Calculated properties

titanium orthosilicate (TiSiO<sub>4</sub>) [Cmmm], (010) surface plane, 12.6 Å film by LDA+U -> E<sub>vac</sub> − E<sub>CBM</sub> 6.38 eV
V<sub>6</sub>SnGe [Pm-3], neutral v<sub>Sn</sub>, 32-atom cell, from the pure elements by GGA-PBEsol -> E<sub>form</sub> 3.95 eV
YWN<sub>3</sub> [Pmc2<sub>1</sub>], (010) surface plane, 11.8 Å film by r2SCAN+SOC (remark: doubtful: it includes the strain energy of another functional's geometry) -> surface energy σ 1.06 J/m^2
CaNi4Al8 [C2/m], neutral Al vacancy (10-fold site), 26-atom cell by HSE -> density of electronic states g(E) within roughly 0.4 eV on either side of the Fermi level 0.315 states/eV per atom
YFeF6 [C2/m], sheet, 2 layers by r2SCAN+rVV10 -> maximum spin magnetic moment on a single atom 4.127 μB
Ca<sub>3</sub>PtZn<sub>8</sub> [R-3m], neutral V<sub>Ca</sub> (16-fold site), 48-atom cell by r²SCAN -> density of electronic states g(E) within roughly 0.4 eV on either side of the Fermi level 0.396 states/eV per atom
Ti<sub>2</sub>Sn [Cmcm], (001) surface plane, 6.6 Å film by BEEF-vdW (remark: doubtful: it includes the strain energy of another functional's geometry) -> surface energy σ 1.64 J/m^2
β-SbO2 [C2/c], (001) surface, 6.5 Å film by GAM -> surface energy σ 0.82 J/m^2